DFT results

| Compound | Symmetry | Theory | Volume [Å³/atom] |
|---|---|---|---|
| MgPbBi2 | P4/mmm | LDA | 27.5 |